[PBEsol] Zn2HgSeTe2 [I-4m2]: Voigt–Reuss–Hill shear modulus = 20.50 GPa, Young's modulus (Voigt–Reuss–Hill average) = 54.27 GPa, elastic stiffness c11 = 84.43 GPa, elastic stiffness c12 = 27.53 GPa, elastic stiffness c13 = 42.65 GPa
[SevenNet-0 (machine-learned potential)] Ca₂NbO₆Ti [Pmm2, #25]: Voigt–Reuss–Hill shear modulus = 45.41 GPa, Young's modulus (Voigt–Reuss–Hill average) = 121.8 GPa, Voigt-Reuss-Hill Poisson ratio ν_VRH = 0.341, longitudinal sound velocity v_l (polycrystalline) = 6.763 km s⁻¹, transverse elastic wave velocity in the polycrystal = 3.319 km s⁻¹, Θ_D (elastic) = 474.8 K
[PBE+D3(BJ)] HfSSe [P3m1, #156]: Voigt–Reuss–Hill shear modulus = 27.57 GPa, Young's modulus (Voigt–Reuss–Hill average) = 66.67 GPa, elastic stiffness c11 = 132.4 GPa, elastic stiffness c12 = 25.62 GPa, elastic stiffness c13 = 8.66 GPa
[PET-OMAD-S (machine-learned potential)] MoN₃Zr₂ [P-3m1, #164]: Voigt–Reuss–Hill shear modulus = 79.75 GPa, Young's modulus (Voigt–Reuss–Hill average) = 217.5 GPa, elastic stiffness c11 = 364.9 GPa, elastic stiffness c12 = 248.2 GPa, elastic stiffness c13 = 189.5 GPa, elastic stiffness c33 = 407.3 GPa